crystal  space group  case  functional  remark  result
3R-MoSe2  R3m  electrons  PBEsol on HSE06 bands with spin–orbit coupling  The mobility isn't shown to be converged with the carriers' mesh of wavevectors; The power factor isn't converged with the carriers' mesh of wavevectors  effective density of states at 300 K 4.2 ×10¹⁹ per cm³; modelled Seebeck coefficient at 1e18 per cm3 at 300 K -460 μV/K; modelled highest power factor at 300 K 39 μW/(cm K²); electronic permittivity 12.0; static permittivity 12.4; highest phonon energy 43 meV
3R-CuLaO<sub>2</sub>  -  n-type carriers  PBEsol on HSE06 bands  Along at least one direction, the mobility isn't converged; The power factor isn't converged with the carriers' mesh of wavevectors  effective density of states at 300 K 5.6 ×10¹⁹ per cm³; modelled Seebeck coefficient at 1e18 per cm3 at 300 K -510 μV/K; modelled highest power factor at 300 K 7.9 μW/(cm K²); electronic permittivity 4.10; static permittivity 12.0; highest phonon energy 87 meV
α-SnSe  Pnma  holes  PBEsol on HSE06 bands with spin–orbit coupling  The mobility isn't shown to be converged with the carriers' mesh of wavevectors; Its two meshes differ by a factor of 1.5 or more, so the mobility and what follows from it may be far off  effective density of states at 300 K 2.5 ×10¹⁹ per cm³; modelled Seebeck coefficient at 1e18 per cm3 at 300 K 460 μV/K; modelled highest power factor at 300 K 21 μW/(cm K²); electronic permittivity 15.5; static permittivity 31.3; highest phonon energy 23 meV
antifluorite magnesium silicide  -  p-type carriers  PBEsol on HSE06 bands with spin–orbit coupling  The mobility isn't shown to be converged with the carriers' mesh of wavevectors; The power factor isn't converged with the carriers' mesh of wavevectors  effective density of states at 300 K 4.2 ×10¹⁹ per cm³; modelled Seebeck coefficient at 1e18 per cm3 at 300 K 510 μV/K; modelled highest power factor at 300 K 52 μW/(cm K²); electronic permittivity 14.0; static permittivity 21.8; highest phonon energy 43 meV
alpha-germanium monoselenide  Pnma, no. 62  n-type carriers  PBEsol on HSE06 bands with spin–orbit coupling  Along at least one direction, the mobility isn't converged  effective density of states at 300 K 1.8 ×10¹⁹ per cm³; modelled Seebeck coefficient at 1e18 per cm3 at 300 K -510 μV/K; modelled highest power factor at 300 K 19 μW/(cm K²); electronic permittivity 13.0; static permittivity 19.9; highest phonon energy 28 meV
rock-salt lead(II) selenide  Fm-3m, no. 225  n-type carriers  PBEsol on HSE06 bands with spin–orbit coupling  The mobility isn't shown to be converged with the carriers' mesh of wavevectors; HSE06's gap is hardly wider than PBEsol's, or is narrower, as it can be where PBEsol inverts the bands. The scattering would then be that of the wrong states, so the values are doubtful  effective density of states at 300 K 0.31 ×10¹⁹ per cm³; modelled Seebeck coefficient at 1e18 per cm3 at 300 K -310 μV/K; modelled highest power factor at 300 K 43 μW/(cm K²); electronic permittivity 21.6; static permittivity 187.9; highest phonon energy 18 meV
alpha-B  R-3m  holes  PBEsol on HSE06 bands  Along at least one direction, the mobility isn't converged; The power factor isn't converged with the carriers' mesh of wavevectors  effective density of states at 300 K 0.70 ×10¹⁹ per cm³; modelled Seebeck coefficient at 1e18 per cm3 at 300 K 330 μV/K; modelled highest power factor at 300 K 200 μW/(cm K²); electronic permittivity 8.50; static permittivity 8.7
ordered GeTe<sub>0.875</sub>Se<sub>0.125</sub>  R3m, no. 160  n-type carriers  PBEsol on HSE06 bands with spin–orbit coupling  Along at least one direction, the mobility isn't converged  effective density of states at 300 K 0.35 ×10¹⁹ per cm³; modelled Seebeck coefficient at 1e18 per cm3 at 300 K -290 μV/K; modelled highest power factor at 300 K 14 μW/(cm K²); electronic permittivity 28.9; static permittivity 55.9; highest phonon energy 23 meV